Crystal, Symmetry, Case, Method, Remark, Result
fivefold-coordinated site on ScF3(100), -, "ligand transfer F* + BBr3 → Br* + BFBr2, which hands Br to a top Sc atom (originally bonded to 5 F), 1.62 nm² cell", RPBE//r²SCAN+rVV10, not checked against measurements, "adsorption energy E_ads prior to reaction, with negative values for exothermic adsorption -0.16 eV; ΔE (separated reactants → separated products) -0.33 eV; reaction energy with products still adsorbed, relative to the separated reactants -0.67 eV; energy change on desorption of the gaseous product 0.33 eV"
amorphous SnO2, -, "reaction Sn-O + H2O → Sn-OH + H-O of one molecule with one Sn-O bond, at one 2.04 Å bond picked as typical, with the attacked Sn bonded to 7 O, and the leaving O to 3 Sn at angles of 109° and 133° to the bond", r²SCAN+rVV10, this method missed its lab check on reaction energies; a learned potential made the glass; other bonds change too; the search is unsure in glasses with a metal, E(product) − E(empty glass) − E(free molecule) 0.94 eV
amorphous indium gallium oxide with an atomic In:Ga ratio of 1:5, -, "Ga atom (bonded to 4 O; 2.93 Å from the defect) at interstitial H (charge +1; as a hydroxyl; nearest metals Ga at 2.5 Å, In at 2.6 Å, Ga at 2.6 Å, In at 2.6 Å and Ga at 2.7 Å)", HSE06 on r²SCAN geometries, such values missed their lab check; a learned potential made the glass, ⁷¹Ga quadrupolar coupling constant C_Q 22.8 MHz
substitutional aluminum (Al_Ga) with additional fluorine near the a-HfO2/a-InGaZnO4 heterointerface, -, 2.9 Å into the amorphous InGaZnO4 from interface 1, hybrid DFT (HSE06), one site in one model, "net spin magnetic moment in charge state 0 1 Bohr magnetons; Hirshfeld spin moment of the O atom carrying the most spin, charge state 0 0.42 Bohr magnetons"
amorphous indium zinc oxide with an atomic In:Zn ratio of 1:5, -, "O atom (bonded to 1 In and 3 Zn; 2.61 Å from the defect) at interstitial H (charge +1; as a hydroxyl; nearest metals Zn at 2.4 Å, Zn at 2.4 Å, Zn at 2.5 Å, Zn at 2.8 Å and Zn at 2.8 Å)", LAK on r²SCAN geometries, such values missed their lab check; a learned potential made the glass, ¹⁷O C_Q -2.37 MHz
Ru(chd)(CO)3 adsorbed on Al/Ru-terminated RuAl(110), -, "chd: 1,3-cyclohexadiene", RPBE//rev-vdW-DF2, the same calculation in rev-vdW-DF2 missed its lab check on binding energies, Gibbs free energy change on adsorption (harmonic) at 200 °C and 10 Pa 0.26 eV; Gibbs free energy change on adsorption (harmonic) at 300 °C and 10 Pa 0.59 eV; Gibbs free energy change on adsorption (harmonic) at 400 °C and 10 Pa 0.93 eV
gaseous Zn(CF3)2, -, name: bis(trifluoromethyl)zinc, G0W0@ωB97X-D3(BJ)//ωB97X-D3(BJ), -, "IE of occupied level 1, numbered from the top with degenerate levels merged 11.5 eV"
HfZrO4, Pc, "Ta on Hf's site next to interstitial H, net spin 0 μB at charge 0 and 1 μB at charge -1, in a metastable form at charge -1", hybrid DFT (HSE06), -, ΔQ (0/-1) 1.50 amu^½ Å; maximum ionic displacement between the 0 and -1 charge states 0.11 Å